r2SCAN predicts that Hf on Ga's site with added H near the interface of amorphous Al2O3 on β-Ga2O3(-201) (2.3 Å into the β-Ga2O3 from interface 1) (remark: one site in one model; its depth differs with its charge; not checked against measurements) has a binding energy (positive if bound) relative to interstitial H 4.3 Å into the β-Ga2O3 (Fermi level at the VBM of β-Ga2O3) of -0.06 eV, a binding energy (positive if bound) relative to interstitial H 4.3 Å into the β-Ga2O3 (Fermi level at mid-gap of β-Ga2O3) of -0.06 eV and a binding energy (positive if bound) relative to interstitial H 4.3 Å into the β-Ga2O3 (Fermi level at the CBM of β-Ga2O3) of -0.06 eV.